Simulation summary

compound & space group & case & functional & remark & result \\
\hline
BaMoON$_{2}$ & C222$_{1}$, No. 20 & conduction electrons & r²SCAN + SOC & The undoped crystal's own electrons and holes change the coefficient by 10 μV/K or more up to 10¹⁸ per cm³ at 900 K, and the second set's often at heavier doping and lower temperature too. Those values hang on the gap, and on giving electrons and holes the same relaxation time. r2SCAN usually makes a gap too narrow. HSE06 gives these bands a gap of 1.85 eV & thermopower S with 1e+18 carriers/cm³ at 300 K -526 μV K⁻¹; thermopower S with 1e+19 carriers/cm³ at 300 K -329 μV K⁻¹; thermopower S with 1e+20 carriers/cm³ at 300 K -145 μV K⁻¹; thermopower S with 1e+21 carriers/cm³ at 300 K -39 μV K⁻¹ \\
ZnHfN$_{2}$ & I4$_{1}$/amd, No. 141 & hole carriers & r²SCAN + SOC & - & thermopower S with 1e+18 carriers/cm³ at 300 K 564 μV K⁻¹; thermopower S with 1e+19 carriers/cm³ at 300 K 367 μV K⁻¹; thermopower S with 1e+20 carriers/cm³ at 300 K 181 μV K⁻¹; thermopower S with 1e+21 carriers/cm³ at 300 K 53 μV K⁻¹ \\
Y$_{2}$RhSbO$_{7}$ & Imma, No. 74 & hole carriers & r²SCAN + SOC & - & thermopower S with 1e+18 carriers/cm³ at 300 K 566 μV K⁻¹; thermopower S with 1e+19 carriers/cm³ at 300 K 368 μV K⁻¹; thermopower S with 1e+20 carriers/cm³ at 300 K 182 μV K⁻¹; thermopower S with 1e+21 carriers/cm³ at 300 K 55 μV K⁻¹ \\
DyMgIn & P-62m, No. 189 & conduction electrons & HSE06 hybrid DFT & - & thermopower S with 1e+18 carriers/cm³ at 300 K -11 μV K⁻¹; thermopower S with 1e+19 carriers/cm³ at 300 K -11 μV K⁻¹; thermopower S with 1e+20 carriers/cm³ at 300 K -11 μV K⁻¹; thermopower S with 1e+21 carriers/cm³ at 300 K -11 μV K⁻¹ \\
antiferroelectric potassium cyanide & - & hole carriers & r²SCAN + SOC & - & thermopower S with 1e+18 carriers/cm³ at 300 K 668 μV K⁻¹; thermopower S with 1e+19 carriers/cm³ at 300 K 470 μV K⁻¹; thermopower S with 1e+20 carriers/cm³ at 300 K 275 μV K⁻¹; thermopower S with 1e+21 carriers/cm³ at 300 K 112 μV K⁻¹ \\
KBePO$_{4}$ (potassium beryllium phosphate) & Pna2$_{1}$, No. 33 & conduction electrons & HSE06 + SOC & - & thermopower S with 1e+18 carriers/cm³ at 300 K -417 μV K⁻¹; thermopower S with 1e+19 carriers/cm³ at 300 K -225 μV K⁻¹; thermopower S with 1e+20 carriers/cm³ at 300 K -73 μV K⁻¹ \\
KV3O8 & P21/m & electrons & r²SCAN + SOC & - & thermopower S with 1e+18 carriers/cm³ at 300 K -655 μV K⁻¹; thermopower S with 1e+19 carriers/cm³ at 300 K -457 μV K⁻¹; thermopower S with 1e+20 carriers/cm³ at 300 K -259 μV K⁻¹; thermopower S with 1e+21 carriers/cm³ at 300 K -75 μV K⁻¹ \\
ZnAl2O4 spinel & Fd-3m & holes & r²SCAN + SOC & - & thermopower S with 1e+18 carriers/cm³ at 300 K 730 μV K⁻¹; thermopower S with 1e+19 carriers/cm³ at 300 K 532 μV K⁻¹; thermopower S with 1e+20 carriers/cm³ at 300 K 334 μV K⁻¹; thermopower S with 1e+21 carriers/cm³ at 300 K 147 μV K⁻¹ \\